Q: What does vdW-DF-C09 give for a neutral native In interstitial (In_i) in Al1 As1 In2 Sb2 [I-4m2] (vs. pure elements, 30 atoms/cell) (remark: doubtful: it includes the strain energy of another functional's geometry)?
A: The E_f is 1.97 eV.

Task: estimate the BLYP result for a neutral Ir antisite on the Si site (Ir_Si) in Ca2 Ir3 Si1 [R-3m] (vs. pure elements, 24 atoms/cell) (remark: doubtful: it includes the strain energy of another functional's geometry).
Answer: E_f 0.97 eV

Q: What does BEEF-vdW give for a neutral missing Si atom (v_Si) (site 2 of 4) in Ge3 Si4 [I-4m2] (in the germanium-rich limit, using a cell of 28 atoms) (remark: doubtful: it includes the strain energy of another functional's geometry)?
A: The E_f is 2.93 eV.

Q: What does rev-vdW-DF2 give for neutral interstitial Cu (Cu_i) in Mo3 Nb1 S1 Se7 [P3m1] (vs. pure elements, 36 atoms/cell) (remark: doubtful: it includes the strain energy of another functional's geometry)?
A: The E_f is 0.62 eV.

Q: What does r²SCAN+rVV10 give for a neutral La vacancy (next to 3 Pd and 4 Zn) in La2PdZn [P21/m] (32-atom cell, from the pure elements) (remark: doubtful: it includes the strain energy of another functional's geometry)?
A: The E_f is 2.47 eV.

Q: What does PBEsol give for neutral interstitial Li (Li_i) in C5 Si3 Ta1 Ti1 [P3m1] (vs. pure elements, 40 atoms/cell)?
A: The E_f is 0.48 eV.

Q: What does r²SCAN give for a neutral Cu-on-Ga antisite in Sc4Pd2CuGa [R-3m] (32-atom cell, from the pure elements)?
A: The E_f is 0.82 eV.

Task: estimate the r²SCAN result for a neutral native Mn interstitial (Mn_i) in Ga1 Ge1 Mn1 [I4/mmm] (vs. pure elements, 30 atoms/cell).
Answer: E_f 0.43 eV

Q: What does r²SCAN+rVV10 give for a neutral Sc vacancy in ScTaFe4 [F-43m] (24-atom cell, from the pure elements)?
A: The E_f is 3.90 eV.

Q: What does optB88-vdW give for a neutral Pd antisite on the Pt site (Pd_Pt) (4-fold site) in Ca2 Pd1 Pt3 Si4 [C222] (vs. pure elements, 30 atoms/cell) (remark: doubtful: it includes the strain energy of another functional's geometry)?
A: The E_f is 0.47 eV.

Q: What does HSE06 give for a neutral native Ba interstitial (Ba_i) in Ba2 Sr7 [P-3m1] (in the barium-rich limit, using a cell of 36 atoms) (remark: doubtful: it includes the strain energy of another functional's geometry)?
A: The E_f is 1.40 eV.

Q: What does PET-MAD-S 1.6 (machine-learned potential) give for a neutral missing Al atom (v_Al) in Al1 Mg1 Pt2 [I4/mmm] (vs. pure elements, 32 atoms/cell)?
A: The E_f is 2.06 eV.

Q: What does MACE-MPA-0 (machine-learned potential) give for a neutral missing Cl atom (v_Cl) (site 2 of 2) in Cl6 K1 La1 Na2 [R3] (vs. pure elements, 30 atoms/cell)?
A: The E_f is 3.60 eV.

Task: estimate the PBEsol result for a neutral B interstitial in Sc2NiIn8 [P4/mmm] (33-atom cell, from the pure elements).
Answer: E_f 2.00 eV

Task: estimate the PET-OMat-S (machine-learned potential) result for a neutral W antisite on the Te site (W_Te) (site 4 of 4) in Nb2 Se2 Te4 W1 [P3m1] (vs. pure elements, 36 atoms/cell) (remark: doubtful: it includes the strain energy of another functional's geometry).
Answer: E_f 3.80 eV

Q: What does PBEsol give for a neutral Al antisite on the Sb site (Al_Sb) in ordered Ga0.75Al0.25P0.75Sb0.25 [Pmm2] (vs. pure elements, 32 atoms/cell) (remark: doubtful)?
A: The E_f is 1.08 eV.

Task: estimate the PET-OMat-S (machine-learned potential) result for a neutral Pd antisite on the Ta site (Pd_Ta) in C1 Pd1 Ta2 [R-3m] (vs. pure elements, 28 atoms/cell).
Answer: E_f 1.69 eV

Q: What does PBEsol give for a neutral missing Sc atom (v_Sc) in Co1 Ga1 Sc2 [P4/mmm] (vs. pure elements, 32 atoms/cell)?
A: The E_f is 2.49 eV.

Q: What does r²SCAN give for a neutral Hf antisite on the Zn site (Hf_Zn) in Hf4 In1 N2 Zn1 [P-6m2] (vs. pure elements, 32 atoms/cell)?
A: The E_f is 1.09 eV.

Task: estimate the AM05 result for neutral interstitial H (H_i) in Cu4 In1 Pd1 [F-43m] (vs. pure elements, 24 atoms/cell) (remark: doubtful: it includes the strain energy of another functional's geometry).
Answer: E_f 0.12 eV

Q: What does PBEsol+D3(BJ) give for a neutral native Al interstitial (Al_i) in ordered In0.8Al0.2P0.8Sb0.2 [Cm] (vs. pure elements, 30 atoms/cell) (remark: doubtful: it includes the strain energy of another functional's geometry)?
A: The E_f is 1.78 eV.

Task: estimate the LAK result for a neutral Se antisite on the Sn site (Se_Sn) (site 1 of 4) in S2 Se8 Sn4 Zr1 [P3m1] (vs. pure elements, 45 atoms/cell) (remark: doubtful: it includes the strain energy of another functional's geometry).
Answer: E_f 2.32 eV

Q: What does OFR2 give for a neutral Th vacancy in ThZrTiO6 [Cm] (36-atom cell, from the pure elements) (remark: doubtful: it includes the strain energy of another functional's geometry)?
A: The E_f is 18.26 eV.

Task: estimate the r²SCAN result for a neutral missing Zn atom (v_Zn) (site 1 of 4) in ordered Sr0.25Ca0.75Zn2 [P3m1] (vs. pure elements, 36 atoms/cell).
Answer: E_f 1.64 eV

Q: What does r²SCAN+rVV10 give for a neutral missing O atom (v_O) (site 6 of 6) in Cd1 O2 Sn1 [Pm] (vs. pure elements, 24 atoms/cell)?
A: The E_f is 3.21 eV.

Q: What does WC give for a neutral Zn antisite on the Sn site (Zn_Sn) in Se4 Sn1 Zn2 [P-42m] (vs. pure elements, 28 atoms/cell) (remark: doubtful: it includes the strain energy of another functional's geometry)?
A: The E_f is 1.58 eV.

Q: What does LDA give for a neutral missing Te atom (v_Te) (site 3 of 5) in ordered Mg0.8Cd0.2Te [R3m] (vs. pure elements, 30 atoms/cell) (remark: doubtful: it includes the strain energy of another functional's geometry)?
A: The E_f is 3.86 eV.

Task: estimate the PBEsol result for a neutral missing Nb atom (v_Nb) in Nb4 O12 Sr3 [Im-3] (vs. pure elements, 38 atoms/cell).
Answer: E_f 7.36 eV

Task: estimate the optPBE-vdW result for a neutral Ti antisite on the Al site (Ti_Al) in Ti3AlCN MAX phase [P-3m1] (vs. pure elements, 48 atoms/cell) (remark: doubtful: it includes the strain energy of another functional's geometry).
Answer: E_f 1.07 eV

Q: What does r²SCAN+SOC give for a neutral missing Mo atom (v_Mo) in I1 Mo3 S3 [R-3] (vs. pure elements, 28 atoms/cell) (remark: doubtful: it includes the strain energy of another functional's geometry)?
A: The E_f is 2.27 eV.

Task: estimate the SOGGA result for a neutral Ta vacancy in TaGe2 [P3112] (27-atom cell, Ge-rich) (remark: doubtful: it includes the strain energy of another functional's geometry).
Answer: E_f 1.41 eV

Task: estimate the optPBE-vdW result for a neutral missing Sr atom (v_Sr) in Hf1 O6 Sn1 Sr2 [P21/c] (vs. pure elements, 40 atoms/cell) (remark: doubtful: it includes the strain energy of another functional's geometry).
Answer: E_f 9.25 eV